DFT results

We ran SevenNet-l3i5 (machine-learned potential) on the (100) surface of Au3CuSn4 (C2/m) (16.1 Å film) and found that its surface energy γ is 0.57 J m⁻².
When HfPdSi(0 0 1) (Pnma, No. 62) (film thickness 3.8 Å) is calculated with DFT (PBE), the ⟨dNN⟩ is 2.492 angstrom, the extent of the slab's atomic coordinates along the surface normal is 2.183 angstrom and the shortest nearest-neighbor distance is 2.390 angstrom.
We ran DFT (PBE) on WVO4(1 0 0) (Cmmm, No. 65) (film thickness 10.0 Å) (remark: doubtful) and found that its largest on-site spin moment is 1.409 μ_B.
We ran DFT (PBE) on the (0001) facet of low quartz (silicon dioxide) (film thickness 10.9 Å) and found that its ionization potential is 8.36 eV. Measurements on SiO2 (amorphous) find an ionisation energy of 9.4 eV.
When the Li_{i}⁰ defect in ZnSb2O4 (zinc antimonite) (P42/mbc, No. 135) (28-atom simulation cell, with respect to the elemental phases) is calculated with DFT-LDA (remark: doubtful: it includes the strain energy of another functional's geometry), the E_f is -0.72 eV.
When the Al_{Hg} defect (8-fold site) in Li4MgHg2Ge (R3m, No. 160) (1-in-8 replacement) is calculated with DFT (PBEsol), the substitutional energy is 0.76 eV.
We ran DFT-LDA on a 2D sheet of WSSe (R3m, No. 160) (thickness of 4 layers) and found that its cleavage energy is 0.28 J m⁻².
When ordered In0.4Ga0.6As(11-20) (R3m, No. 160) (film thickness 8.2 Å) is calculated with DFT-LDA, the theoretical min. direct gap is 0.996 eV. In experiments on In0.4Ga0.6As (alloy, F-43m), the band gap is 0.9 eV (polycrystal, direct, n-type, extrapolated to 0 K, optical absorption).
When Al2CTe(11-20) (R3m, No. 160) (film thickness 9.1 Å) is calculated with PBE+D3(BJ), the ionization potential is 4.40 eV.
We ran PET-OMat-S (machine-learned potential) on the Zn_{Ga} defect in GaAlSbBi (P3m1, No. 156) ((0001) biaxial strain ε∥ = +0.75% (ordered-cell indexing), 1 of 9 sublattice sites) and found that its substitutional energy is 0.14 eV.
When a 2D sheet of Sb2OS2 (antimony oxysulfide) (P4/nmm, No. 129) (thickness of 2 layers) is calculated with PBE+D3(BJ), the cleavage energy is 0.65 J m⁻².
We ran DFT-LDA on a thin (10-10)-oriented layer of CdSe (cadmium(II) selenide) (thickness ≈ 11 Å) and found that its electron affinity (EA) is 4.75 eV.
When a sheet of Sb2Se3 (Pnma) (1 layer) is calculated with HSE06@PBE, the theoretical band gap is 1.36 eV. As measured, bulk Sb2Se3 (Pnma) has a band gap of 1.15 eV.
We ran PBE+D3(BJ) on the (1 0 1) facet of Bi2O2S (bismuth oxysulphide) (I4/mmm, No. 139) (film thickness 7.3 Å) and found that its electron affinity (EA) is 2.82 eV.
We ran DFT (PBEsol) on Cu4BiSb3S8 (Pm, No. 6) and found that its volume per atom is 20.3 Å³/atom.
We ran r2SCAN meta-GGA on Fe4Co(0 0 1) (C2/m, No. 12) (film thickness 10.3 Å) (remark: doubtful) and found that its mean density of states in a window of roughly ±0.2 eV centred on EF is 2.007 states/eV per atom.